## dizirconium silicide (space group I4/mcm, No. 140), tantalum substitutional on zirconium, 25% Ta doping
DFT (PBEsol) results
DOS within ~0.4 eV of E_F: 0.459 states/eV per atom

## HfTaN2 (space group P-6, No. 174)
SevenNet-0 (machine-learned potential) results
volume per atom: 12.1 Å^3/atom

## FeVO3 (space group R3c)
PET-OMat-S (machine-learned potential) results
highest Gamma-point phonon wavenumber of the calculated cell: 711.9 1/cm

## L10 iron platinum(101) slab (space group P4/mmm, No. 123), film thickness 4.4 Å
DFT (PBE) results
DOS within ~0.2 eV of E_F: 0.944 states/eV per atom
spin polarization near the Fermi level: -65.88 %
largest on-site spin moment: 3.187 Bohr magnetons

## InP3 (space group R-3m)
DFT (PBE) results
remark: doubtful
DOS within ~0.4 eV of E_F: 0.141 states/eV per atom

## K2Cd2O3 (space group P2_1/c, No. 14)
DFT (PBEsol) results
mean interatomic distance between cadmium and its 4 nearest neighbouring atoms: 2.203 Å

## α-germanium selenide (space group Pnma, No. 62), isolated sheet, 3-layer
optB88-vdW results
remark: doubtful
cleavage energy: 0.50 J/m^2

## GaAl5PSb2As3 (space group Pm)
GW (G₀W₀@PBE) results
calculated energy band gap: 1.23 eV